| Crystal | System | Theory | Smallest angle between Ru–C and Ru–Si bonds at the same Ru atom [deg] | Maximum bond angle θ(C-Ru-Si) [deg] | ∠Cp–Ru–Si [deg] |
|---|---|---|---|---|---|
| gaseous RuCp(SiH3)(CO)2⁻ | doublet, anion of: dicarbonyl(cyclopentadienyl)(silyl)ruthenium | ωB97X-D3(BJ) | 84 | 87 | 121 |